Q: What does HSE06 on r2SCAN+rVV10 geometries give for layered hexagonal (held flat) AlN with Mg on 8.33% of the cation sites and Si on 8.33% of the cation sites (clamped to the wurtzite phase's (0001) plane at -1% biaxial strain, one quasi-random Al40Mg4Si4N48 cell) (remark: this method missed its lab check)?
A: The calculated electronic band gap (counting any defect levels) is 4.62 eV.

Task: estimate the HSE result for In on Hf's site next to interstitial H in monoclinic HfO2 (P21/c) (charge +1, spin 1/2, about C1 symmetry, nucleus: O with 2 Hf at 2.06 to 2.09 Å and 1 In at 2.07 Å, 2.72 Å from the atom with the most spin).
Answer: ¹⁷O A_iso -6.73 MHz, ¹⁷O dipolar hyperfine coupling T (A∥ = a_iso + 2T) -5.59 MHz, ¹⁷O NQCC -2.88 MHz, η 0.67, integrated spin magnetization in the atom's Voronoi volume 0.031 electrons and PAW-sphere s spin population of the atom 0.001 electrons

Task: estimate the BEEF-vdW on rescaled rev-vdW-DF2 geometries result for outward diffusion of P at the Al-terminated Al3Ti(110) surface (1.4 P atoms/nm², from its most stable site 2.15 to 5 Å deep to that up to 2.15 Å deep) (remark: not checked against measurements; metastable, as a structure with a displaced host atom lies over 1 eV lower; the saddle leads to a state with a displaced host atom; not the effective barrier, as the route passes a lower minimum that would trap the atom).
Answer: saddle-point energy relative to the initial site, ZPE not included 0.35 eV

Task: estimate the r2SCAN+rVV10 result for the band of the O-H stretch of weakly hydrogen-bonded OH bonded to Si (the higher in wavenumber of 2 such; 2 modes per cell) at the reacting site before the step O-H* + Hf(MeCp)2Me(OMe) → O-Hf(MeCp)Me(OMe)* + MeCpH on OH-terminated α-cristobalite SiO2(101) with 4.9 single Si-OH groups per nm² (simulation cell of 1.6 nm²).
Answer: mean bond distance of the stretching bonds 0.964 Å, bond-parallel Cartesian force constant k∥ between the two bonded atoms 48.9 eV/Å² and H-bond length d(H···O) 2.55 Å

Q: What does HSE06 (relaxed in HSE06) give for Cl_O in amorphous In-Ga oxide (In:Ga = 1:2) (O site with Ga–O = 1.82 Å and In–O = 2.10, 2.21 Å before defect formation) (remark: a learned potential made the glass; not checked against measurements; one site in one model)?
A: The Fermi level, counted upwards from the conduction band minimum, at which the ion takes two electrons and parts into a neutral O vacancy and a distant ion (charge +1) is 0.67 eV.

Task: estimate the r²SCAN result for an O atom (bonded to 3 In and 1 Ga; 3.66 Å from the defect) (the higher in coupling of 2 such) at an O vacancy (charge +2; the missing O was bonded to 4 In; nearest metals In at 2.2 Å, In at 2.6 Å, In at 2.7 Å, In at 3.1 Å and In at 3.6 Å) in a-InGaZnO (In:Ga:Zn = 3:1:1) (remark: such values missed their lab check; a learned potential made the glass).
Answer: oxygen-17 quadrupolar coupling C_Q 2.34 MHz and quadrupole asymmetry parameter η 0.55

Q: What does r2SCAN on r2SCAN+rVV10 geometries give for a C atom (bonded to 3 H and O) of intact adsorbed MeOH on bare β-Si3N4 (10-10) surface (θ = 0.76 nm⁻²)?
A: The Bader atomic charge q(C) in the electronic ground state is 0.29 e.

Q: What does rev-vdW-DF2 give for the reaction Ru(C6H6)(tmm)* → Ru(cyclo[CCHCHCHCHCH])(tmm)* + H* on Ru(0001) precovered with 7.5 NH per nm² (1.59 nm² cell, tmm: trimethylenemethane) (remark: the layer has a lower arrangement that the search missed; the barrier may be too high, as the path starts above the reactants' lowest state)?
A: The C-H bond length in the transition state (breaking bond) is 1.53 Å, the TS imaginary mode frequency with a frozen slab (absolute value) is 719 1/cm, the net atomic Bader charges summed over the adsorbate in the transition state is -0.37 e and the zero-point energy correction to the forward activation energy is -0.14 eV.